First-principles data

crystal  space group  functional  formation enthalpy [eV/atom]
monoclinic HfInBiSe  Cm  r2SCAN+rVV10  -0.7